Simulation summary

## Si(100)(2×1) with OH–Si–Si–H dimers all oriented the same way in the row, after F replaces 2.5 OH/nm², recoil ejection of F from the surface, F atom 0.60 Å below the topmost atom, with 1 F-Si bond to the surface, 6.895 eV recoil along the outward surface normal, 1.18 nm² cell, 0 K, single trajectory
r²SCAN molecular dynamics results
mag. moment on the F (atomic spheres, 6.72 fs): 0.00 Bohr magnetons
mag. moment on the F (atomic spheres, 14.71 fs): 0.00 Bohr magnetons
mag. moment on the F (atomic spheres, 23.71 fs): 0.00 Bohr magnetons
mag. moment on the F (atomic spheres, 34.21 fs): 0.42 Bohr magnetons
mag. moment on the F (atomic spheres, 47.71 fs): 0.49 Bohr magnetons
mag. moment on the F (atomic spheres, 62.71 fs): 0.52 Bohr magnetons

## monoclinic HfO2 in P21/c, interstitial Ta, net spin 1 μB at charge +4 and 0 μB at charge +3
DD-r²SCAN results
remark: the spin is unsure; an unsure charge correction
ΔQ in the one-dimensional configuration coordinate diagram (+4/+3): 1.83 amu^½ Å
largest single-atom relaxation between charge states +4 and +3: 0.09 Å

## reaction MoCp2* → Mo(Cp)* + (Cp)* on Mo/N-terminated β-Mo2N(001)
harmonic transition-state theory on optB88-vdW//rev-vdW-DF2 results
remark: the same calculation in rev-vdW-DF2 missed its lab check on barriers
log10 k_f(200 °C) in s⁻¹: 9.0
log10 k_f(300 °C) in s⁻¹: 10.0
log10 k_f(400 °C) in s⁻¹: 10.6
log10(k_rev/s⁻¹) at 300 °C, per site at unit coverages: 8.9

## gaseous BCl2(OMe)⁻, doublet, anion of: dichloro(methoxy)borane
ωB97X-D3(BJ) results
remark: the ion is at best metastable
Hirshfeld atomic charge of B: -0.07 e
Hirshfeld charge per Cl atom: -0.31 e
Hirshfeld charge on the methoxy ligand: -0.30 e
spin population (Hirshfeld) of the boron atom: 0.69
Hirshfeld spin on each Cl: 0.11
Hirshfeld α − β electron population of the CH3O fragment: 0.09

## solid C3H6Cl6Ge3 (SMILES [Cl][Ge]1([Cl])[CH2][Ge]([Cl])([Cl])[CH2][Ge]([Cl])([Cl])[CH2]1), molecular crystal, space group P1̄, Z = 2 in the primitive cell, hypothetical structure based on the Si analogue
rev-vdW-DF2 results
remark: this method missed its lab check on differences between like compounds; melting and decomposition are ignored; this functional's sublimation energies depend on the pseudopotentials
base-10 logarithm of the vapor pressure in Pa at 25 °C: -3.1
base-10 logarithm of the vapor pressure in Pa at 75 °C: -0.3
base-10 logarithm of the vapor pressure in Pa at 125 °C: 1.7
base-10 logarithm of the vapor pressure in Pa at 175 °C: 3.3
sublimation temperature T_sub at a vapour pressure of 1 mmHg: 409 K

## α-AlF₃ (112̄0) surface, reaction Al(CH3)* + 2 F* → Al vacancy + AlF2(CH3)(g) at a top Al atom (originally bonded to 5 F), 1.39 nm² surface cell
ωB97M-V//r²SCAN+rVV10 results
remark: not checked against measurements
E_des of the etch product: 3.97 eV

## 4H-silicon carbide, Si-site In, lattice site of multiplicity 2 and Wyckoff letter b, bonded to 4 C, bond lengths averaging 1.89 Å
DD-RSH-CAM results
remark: this charge state isn't settled
nearest-neighbor In-C distance (charge state +1): 2.08 Å
off-center displacement of In (charge state +1): 0.03 Å
nearest-neighbor In-C distance (charge state 0): 2.11 Å
off-center displacement of In (charge state 0): 0.03 Å
nearest-neighbor In-C distance (charge state -1): 2.13 Å
off-center displacement of In (charge state -1): 0.01 Å

## uncovered (110) face of molybdenum, O atom (bonded to C and Si) of intact adsorbed Si(OEt)4, surface coverage 0.89 nm⁻²
r²SCAN ΔSCF on r²SCAN+rVV10 geometries results
remark: its lab check passed, but had no case like this; partly dissociated, with a bond stretched by over 18%; the hole is probably overscreened in this small cell
binding energy of the O 1s photoemission line (zero at the Fermi level, calibrated using one measured line): 532.23 eV

## amorphous HfAl2O5, one He atom, at one cell's bottleneck, in a ring of 4 Al and 4 O atoms, centred 1.26 Å from the nearest atom of the undisturbed glass, closest contact He to Al 1.84 Å
transition-state theory on r²SCAN+rVV10 results
remark: not checked against measurements; a learned potential made the glass; bonds of the glass change; uncertain by an order of magnitude or more; a real film may be far more permeable
log₁₀[P/(mol m⁻¹ s⁻¹ Pa⁻¹)] (that cell, dilute gas, 25 °C): -50.1
log₁₀[P/(mol m⁻¹ s⁻¹ Pa⁻¹)] (that cell, dilute gas, 200 °C): -36.6
log₁₀[P/(mol m⁻¹ s⁻¹ Pa⁻¹)] (that cell, dilute gas, 400 °C): -29.7

## WF₆ on partially silylated alpha-cristobalite SiO₂(101) with 2.4 OSiMe3 and 2.4 OH per nm², non-dissociative adsorption, θ = 0.61 nm⁻²
RPBE-D3//r²SCAN+rVV10 results
remark: not checked against measurements; one of several forms of this termination
adsorption energy (negative if bound): -0.29 eV

## acid dissociation [Y(HO₂)₂(H₂O)₅]⁺(aq) ⇌ [Y(HO₂)₂(OH)(H₂O)₃](aq) + H₂O + H⁺(aq), ligand, in any protonation state: peroxide
PBE0-D3(BJ)/SMD//B3LYP-D4 with no outer waters and a literature proton hydration energy results
remark: the same calculation in ωB97M-V/SMD missed its lab check; the method's mean absolute error on like measurements is 4.1 log units
pK_a at 25 °C: 10.6

## low-density non-crystalline InGaZnO₄ (mass density 5.24 g/cm³), O atom (bonded to 1 Ga and 2 Zn; 3.60 Å from the defect) at an O vacancy holding one H (charge -1; as H on metal; the missing O was bonded to 2 In and 2 Zn; nearest metals In at 1.5 Å, In at 2.1 Å, Zn at 2.5 Å, Zn at 2.6 Å and Ga at 3.9 Å)
r2SCAN meta-GGA results
remark: not checked against measurements; a learned potential made the glass; metals trap two of the electrons, and in HSE06 such forms are almost never as stable as charge +1; without the cell's charged background, about 0.2 eV higher per unit of positive charge; with the core hole its sign may differ
initial-state contribution to the O 1s binding energy shift from the average over O atoms in the defect-free film: -0.09 eV
ΔE_B(O 1s, initial state) with respect to the same site in the defect-free cell: -0.28 eV

## ordered Hf₀.₅Zr₀.₅O₂ in No. 65, Hf-site Er
r²SCAN with HSE06 band edges + a polaron self-interaction correction results
remark: this method missed its lab check on levels
ZPL energy for electron capture by the 0 charge state: 4.70 eV
Franck–Condon relaxation energy on electron trapping by the 0 charge state: 1.24 eV
mean phonon energy of the q → q − 1 electron-capture transition with q = 0: 50 meV
lower bound on the Huang–Rhys factor S for electron capture in charge state 0: 24.8
classical barrier for electron capture by multiphonon emission at a center of charge 0: 2.40 eV
emission linewidth at 300 K for electron capture by the 0 charge state: 0.68 eV

## Ru(0001): cyclo[C(CH₂CH₃)(O)CHCHCHCHCH]* → cyclo[C(CH₂CH₃)(O)CHCCHCHCH]* + H*
harmonic transition-state theory on rev-vdW-DF2 results
remark: this method missed its lab check on barriers
log10 k_f(200 °C) in s⁻¹: 5.9
log10 k_f(300 °C) in s⁻¹: 7.2
log10 k_f(400 °C) in s⁻¹: 8.2
log10(k_rev/s⁻¹) at 300 °C, per site at unit coverages: 8.5

## tungsten in No. 223, vacancy-mediated migration of Co, substitutional on the W site, paired with V_W
r2SCAN meta-GGA results
Q_B(Co, TS) from Bader charge analysis: -0.24 e
transition-state cobalt magnetic moment: 1.53 Bohr magnetons
transition-state relaxation volume: -10.6 Å³
minimum Co-W distance at the transition state: 2.46 Å

## a single Mn adatom on monolayer MoS2, unreacted with the surface
DFT (PBEsol) results
remark: the same calculation in r2SCAN+rVV10 missed its lab check
single-atom adsorption strength relative to the gas-phase atom (higher = more strongly bound): 1.38 eV

## gaseous AlMeCl2, name: dichloro(methyl)aluminium
B2GP-PLYP-D3(BJ)//ωB97X-D3(BJ) results
ionization energy without geometry relaxation: 11.18 eV
AIE: 10.17 eV

## aqueous [TiO(C2F3O2)(OH)(H2O)3], distorted octahedral, singlet, ligand bound by 1 carboxyl O; ligand, in any protonation state: trifluoroacetate
B3LYP-D4/C-PCM with no outer waters results
O–H bond length for the most positively charged H: 0.972 Å
E_ZPE: 309.8 kJ/mol
ligancy of Ti: 6

## amorphous In-Ga mixed oxide with a molar In-to-Ga ratio of 3:1, O atom (bonded to 4 In; 2.90 Å from the defect) at an O vacancy holding two H (charge 0; as two H on metals; the missing O was bonded to 3 In; nearest metals In at 1.9 Å, In at 2.1 Å, In at 2.1 Å, In at 3.7 Å and In at 3.7 Å)
r2SCAN meta-GGA results
remark: such values missed their lab check; a learned potential made the glass
C_Q (e²qQ/h) of ¹⁷O: 4.25 MHz
η_Q: 0.54

## O-deficient, Sc-doped monoclinic ZrO₂ (P21/c), 6.25% of cation sites holding Sc and 1.56% of O sites empty for charge neutrality, Zr₃₀Sc₂O₆₃ SQS supercell, one configuration, matched to the polar phase's (111) plane at +3% biaxial strain, own lowest-energy orientation
DFT-LDA results
remark: not checked against measurements; the polar phase is strongly distorted
relative energy (polar Pca2_1 film = 0): -38.4 meV per formula unit

## aqueous cleavage of the Ge-Ge bond of Ge(GeH3)(OH)2-GeH3 (a cluster model of germanium) by HF with acetic acid, with 3 extra water molecules treated explicitly, 1 mol L⁻¹ preassembled etchant, via an associative pathway
ωB97M-V/SMD//B3LYP-D4 results
remark: this method missed its lab check; the change with temperature is unreliable; ωB97M-V's barriers for Ge and SiGe are far above those from measured etch rates
ΔG‡(80 °C, largest rise from reactants or any earlier minimum): 137.4 kJ/mol
log₁₀(k_TST/s⁻¹) per bond (80 °C, [preassociated etchant] = 1 M): -7.5

## C-type yttrium oxide, O-site N, charge 0, spin 1/2, about C1 symmetry, nucleus: Y with 5 O at 2.26 to 2.32 Å and 1 N at 2.29 Å, 2.29 Å from the atom with the most spin
HSE06 hybrid DFT results
remark: the isotropic part lacks core polarization
isotropic hyperfine constant a of yttrium-89: 8.07 MHz
anisotropic ⁸⁹Y hyperfine parameter b (A∥ = a + 2b): -0.21 MHz

## +2 charged peroxide defect (self-trapped holes) in amorphous indium gallium zinc oxide (In:Ga:Zn = 1:4:1), Fermi level at the conduction band minimum, against the perfect film
HSE06 hybrid DFT results
remark: a learned potential made the glass; not checked against measurements, and a related check on crystals missed
standard deviation over sites at the top of the valence band of the formation energy (charge +2): 0.39 eV

## substitutional In on the Li site at the 180° (112̄0) domain wall of LiNbO₃ (R3c), Y wall, q = +2, defect at rhombohedral fractional coordinates (0.25, 0.25, 0.25) of the non-polar parent, wall area per defect 82 Å²
PBEsol on r²SCAN+rVV10 geometries results
remark: not checked against measurements
pristine-wall migration barrier for the same area of wall: 0.172 eV

## O vacancy near the a-HfO₂/monolayer-WSe₂ interface, 2.0 Å into the amorphous HfO2 from interface 1, total charge 0, reaction: the O vacancy + H2 → 2 H on its cations
HSE06+D3(BJ) results
remark: one path at one site in one model; the H2 is bound to the site; a doubtful saddle; no saddle lies above both ends; not checked against measurements
E_TS relative to neutral site + H₂(g): -0.19 eV

## HfAl in No. 63, interstitial N atom
LAK + defect scattering theory results
remark: not checked against measurements
direction-averaged residual resistivity per atomic percent in the dilute limit: 16.2 μΩ cm per at.%

## gas-phase reaction BaI2 → BaI + I
ωB97M-V//PBE0-D3(BJ) results
remark: not checked against measurements
bond dissociation enthalpy (BDE) at 298 K: 361.9 kJ/mol
ΔG_rxn at 298 K and 1 bar: 330 kJ/mol
ΔG_rxn at 500 K and 1 bar: 307 kJ/mol
ΔG_rxn at 700 K and 1 bar: 283 kJ/mol

## LaNi₂Ge₂ in No. 139, DFT-r2SCAN optimised crystal structure
PBEsol + Boltzmann transport with a constant relaxation time results
remark: the same calculation in r2SCAN missed its lab check on Hall coefficients for a constant mean free path
ordinary R_H at 295 K (H ∥ a, low-field limit, negative if electron-like): 2.21 ×10⁻¹⁰ m³/C
R_H (ordinary, B → 0, B ∥ c, T = 295 K, negative if electron-like): -1.28 ×10⁻¹⁰ m³/C
low-field ordinary Hall constant at 295 K, averaged over field directions (positive if hole-like): 1.05 ×10⁻¹⁰ m³/C

## P at the Σ11 (113)[1-10] symmetric tilt grain boundary in fcc Ir, most stable site, one solute atom per 0.86 nm²
r2SCAN meta-GGA results
smallest P-Ir spacing around the P solute: 2.38 Å
P solute charge from Bader analysis: 0.17 e
Voronoi polyhedral volume of the P solute atom: 13.9 Å³

## amorphous In-Ga-Zn oxide (In:Ga:Zn = 3:1:1), metal with a share of the trapped electrons at an O vacancy holding one H (charge -1; with two electrons trapped on metals)
r²SCAN ΔSCF results
remark: not checked against measurements; a learned potential made the glass; most sites may ionize in a larger cell; some sites include a lasting rearrangement of the glass; most sites are probably less stable than at charge +1
site-to-site variation (1σ) in the Ga 2p core-level shift across the 5 sites where the atom in question is Ga: 0.29 eV
site-to-site variation (1σ) in the In 3d core-level shift across the 10 sites where the atom in question is In: 0.27 eV

## (Mg, Ti)-codoped w-AlN with Mg on 16.7% and Ti on 16.7% of cation sites, σ = 0, Al₃₂Mg₈Ti₈N₄₈ SQS (one configuration), homogeneous P reversal, wurtzite → h-BN-like → inverted wurtzite
r2SCAN meta-GGA results
remark: the same calculation in r2SCAN+rVV10 missed its lab check; real films switch at far lower fields
intrinsic E_c from the steepest slope of the path (forward): 16.6 MV/cm
homogeneous-switching coercive field from the path's steepest slope, backward: 15.9 MV/cm

## TiN(111) with a full O layer on the sites of the next N layer and one third of the O terminated by H, versus amorphous HfO₂ (6.7 OH/nm²), initial uptake of MoO2Cl2 after the inhibitor butylphosphonic acid (100 Pa; a layer with a one-molecule gap in each cell wherever it stays), gas-phase precursor at a pressure of 10 Pa
transition-state theory on r²SCAN+rVV10 (no better than guessing on published processes) results
remark: this method missed its lab check on sticking probabilities; first steps on ideal surfaces, not a film's selectivity; one patch of a glass that a learned potential made; the limits are for a further step that takes 1 s or no time; this approach missed its lab check on selectivity; uptake on HfO2 is rough; uptake on oxidised TiN is rough
lower bound on log10 of the oxidized TiN:HfO₂ uptake-rate ratio at 250 °C: -1.5
lower bound on log10 of the oxidized TiN:HfO₂ uptake-rate ratio at 400 °C: -2.0
lower bound on log10 of the oxidized TiN:HfO₂ uptake-rate ratio at 550 °C: -1.8
upper limit of log10 of the uptake rate on oxidised TiN over that on HfO₂ at 250 °C: 2.8
upper limit of log10 of the uptake rate on oxidised TiN over that on HfO₂ at 400 °C: 3.3
upper limit of log10 of the uptake rate on oxidised TiN over that on HfO₂ at 550 °C: 3.5